We ran PET-OMAD-S (machine-learned potential) on rhombohedral ordered HfAs0.5P0.5(11-20) surface in R3m (10.9 Å thin film) and found that its surface energy is 1.81 J/m2. We ran SevenNet-0 (machine-learned potential) on hexagonal LaSF(11-20) surface in P-6m2 (8.2 Å thin film) and found that its surface energy is 0.65 J/m2.